First-principles data

| Compound | Symmetry | System | Functional | Theoretical lowest direct band-gap energy E_dir [eV] |
|---|---|---|---|---|
| Pt4S2Se3Te3 | Cm | isolated sheet, layer count 1 | HISS | 1.313 |
| InAl3As3Sb | R3m | (11-20) surface, 10.4 Å film | SCAN+rVV10 | 1.253 |